{"formula": "m-hafnium dioxide", "case": "boron in an interstitial position (B_i), charge 0, spin 1/2, about C1 symmetry, nucleus: Hf with 7 O at 2.04 to 2.23 Å, 2.97 Å from the atom with the most spin", "xc": "DFT-HSE06", "remark": "hardly checked against measurements for such a metal; this charge is never the stable one; the orbital term is left out, and may be large; the isotropic part lacks core polarization", "A_iso(¹⁷⁷Hf) [MHz]": 25.5, "axial part (A∥ − A_iso)/2 of the ¹⁷⁷Hf hyperfine tensor [MHz]": 1.31}
{"formula": "gas-phase abstraction Cu(iPr-amd) + OH → Cu(CH3CH(CH3)NC(CH2)NCH(CH3)CH3) + H2O", "case": "iPr-amd: N,N'-diisopropylacetamidinate", "xc": "transition-state theory with Eckart tunneling on PW6B95-D3(BJ)//ωB97X-D3(BJ)", "remark": "not checked against measurements; overstated, as the saddle lies below the reactants; the pair may be trapped as a complex", "base-10 logarithm of the limiting high-pressure rate constant k_∞ in cm³ molecule⁻¹ s⁻¹ at 100 °C": -9.3, "base-10 logarithm of the limiting high-pressure rate constant k_∞ in cm³ molecule⁻¹ s⁻¹ at 200 °C": -9.2, "base-10 logarithm of the limiting high-pressure rate constant k_∞ in cm³ molecule⁻¹ s⁻¹ at 300 °C": -9.4, "base-10 logarithm of the limiting high-pressure rate constant k_∞ in cm³ molecule⁻¹ s⁻¹ at 400 °C": -9.7}
{"formula": "amorphous SiO2 film surface with an areal OH density of 4.1/nm²", "case": "reaction O-H* + Ru(tmm)(CO)3 → O-Ru(CO)3(tmm·H)* (Ru(tmm)(CO)3 = tricarbonyl(trimethylenemethane)ruthenium) at a full inhibitor layer of CF3COOH (bound by CF3COOH + OH* → C2O2F3* + H2O; 3.4 per nm²), less one molecule per cell,, in-plane cell area 1.45 nm², pressure of the gas 10 Pa", "xc": "transition-state theory on rev-vdW-DF2//r²SCAN+rVV10", "remark": "not checked against measurements; from a constrained structure, not a true saddle; one patch of a glass that a learned potential made; the product can fall back, so it assumes a further step that takes 1 s; the slab has a lower form; with estimated vibrations", "log10 of the net rate per site in s⁻¹ at 150 °C, ignoring competing reactions": -14.5, "log10 of the net rate per site in s⁻¹ at 250 °C, ignoring competing reactions": -14.4, "log10 of the net rate per site in s⁻¹ at 350 °C, ignoring competing reactions": -14.4}
{"formula": "β-Si3N4(0001) with 6.0 NH2 and 6.0 NH per nm²", "case": "reaction N-SiH3* + NH2 → N-SiH2* + NH3 (hydrogen abstraction by a radical; following N-H* + SiH3(NiPr2) → N-SiH3* + HNiPr2; the grafted Si is bonded to one NH of the surface), 1.50 nm² cell", "xc": "r²SCAN+rVV10", "remark": "so low a frequency is only rough", "imaginary wavenumber of the transition state (lower limit) [1/cm]": 55}
{"formula": "a-In–Ga–Zn–O with cation ratio In:Ga:Zn = 10:1:1", "case": "O atom (bonded to 2 In and 1 Ga; to 3 In without the defect; 2.83 Å from the defect) at interstitial H (charge -1; as a hydroxyl; nearest metals In at 2.5 Å, In at 2.8 Å, In at 2.8 Å, Ga at 2.8 Å and Zn at 2.9 Å)", "xc": "LAK on r²SCAN geometries", "remark": "such values missed their lab check; a learned potential made the glass; it may ionize in a larger cell; metals trap two of the electrons, and in HSE06 such forms are almost never as stable as charge +1; includes a lasting rearrangement of the glass", "¹⁷O quadrupole coupling constant (C_Q) [MHz]": 4.15}
{"formula": "monoclinic P21/c-phase HfO2 containing Zr on 25% of the cation sites, with the dopants filling one cation plane and then the adjacent one, normal to the polar phase's c axis", "case": "no external stress, supercell composition Hf24Zr8O64", "xc": "DFT-r2SCAN", "calculated bandgap energy (counting any defect levels) [eV]": 4.4}
{"formula": "CH2CCH adsorbed on the N/Ti termination of TiN(100)", "xc": "RPBE//rev-vdW-DF2", "remark": "the same calculation in rev-vdW-DF2 missed its lab check", "formation energy referenced to gas-phase CH4 and H2 [eV]": 4.94}
{"formula": "amorphous In-Ga-Zn oxide (In:Ga:Zn = 2:2:1)", "case": "In atom (with a share of the trapped electrons; neighbours O at 2.18, 2.19, 2.22, 2.23 and 2.37 Å; nearest metal In at 2.79 Å; 2.87 Å from the defect) at interstitial H (charge -1; as a hydroxyl; nearest metals Zn at 2.4 Å, Zn at 2.5 Å, In at 2.8 Å, In at 2.9 Å and In at 2.9 Å)", "xc": "HSE06 ΔSCF on r²SCAN geometries", "remark": "not checked against measurements; a learned potential made the glass; metals trap two of the electrons, and in HSE06 such forms are almost never as stable as charge +1; includes a lasting rearrangement of the glass; without the cell's charged background, about 0.2 eV higher per unit of positive charge", "E_B(In 3d) − ⟨E_B(In 3d, defect-free film)⟩ [eV]": -0.50}
{"formula": "reaction Nb(N(CH3)2)* → Nb(CH3NCH2)* + H* on Si-terminated NbSi2(10-12)", "xc": "harmonic transition-state theory on rev-vdW-DF2", "remark": "this method missed its lab check on barriers; the barrier may be too low, as DFT didn't follow the whole path", "log10(k_f/s⁻¹) at 200 °C": 3.6, "log10(k_f/s⁻¹) at 300 °C": 5.2, "log10(k_f/s⁻¹) at 400 °C": 6.3, "common logarithm of the rate constant of the back reaction in s⁻¹ per site, at 300 °C and unit coverages": 6.5}
{"formula": "isolated system of one neutral scandium atom and one neutral gallium atom", "case": "lowest electronic state found, classical scattering, repulsive part of the potential, vs. center-of-mass energy", "xc": "scalar-relativistic Hartree-Fock", "remark": "not checked against measurements", "cross section for momentum transfer at an energy of 100 eV [Å²]": 3.76, "cross section for momentum transfer at an energy of 300 eV [Å²]": 2.15, "cross section for momentum transfer at an energy of 1000 eV [Å²]": 1.07, "cross section for momentum transfer at an energy of 3000 eV [Å²]": 0.545}
{"formula": "the gas-phase dissociative ionization e⁻ + GeF2Cl2 → GeFCl2 + F⁺ + 2 e⁻", "xc": "B2GP-PLYP-D3(BJ)//ωB97X-D3(BJ)", "remark": "not checked against measurements", "reaction threshold energy from thermochemistry at 0 K [eV]": 22.53}
{"formula": "fragmentation of adsorbed CH3C(CH2)(CH3)N into CH3C(CH3)N and CH2 adspecies on Si-terminated Mo3Si(110)", "xc": "rev-vdW-DF2", "remark": "this method missed its lab check", "E_TS − E_IS, with the adsorbed reactant as initial state [eV]": 1.33}
{"formula": "bare Ir(111)", "case": "Cl atom (bonded to Zr, and to Ir of the surface; one of 3 alike) of intact adsorbed ZrCl4, coverage 0.98 per nm²", "xc": "RPBE ΔSCF on r²SCAN+rVV10 geometries", "remark": "not checked against measurements", "Cl 2p3/2 binding energy shift relative to Cl bonded to Zr in gas-phase ZrCl4 (work function of the adsorbate-free surface added) [eV]": -2.23}
{"formula": "HfO2:Mn (6.25 cat%) in the monoclinic P21/c phase with compensating V_O on 3.12% of sites", "case": "zero stress, one Hf30Mn2O62 special quasirandom structure (SQS)", "xc": "DFT-r2SCAN", "remark": "not checked against measurements", "energy difference from the polar Pca2_1 phase, E − E(Pca2_1) [meV per formula unit]": -57.0}
{"formula": "dissociative (e,2e) reaction of gas-phase BH2F leading to neutral BH2 and the F⁺ ion", "xc": "B2GP-PLYP-D3(BJ)//ωB97X-D3(BJ)", "remark": "not checked against measurements", "reaction threshold energy from thermochemistry at 0 K [eV]": 24.58}
{"formula": "GaLi2", "sg": "Cmcm, orthorhombic", "case": "r2SCAN cell and atomic positions, with b > a > c", "xc": "r²SCAN+SOC", "v_F (Fermi-surface average) [×10⁵ m/s]": 9.43}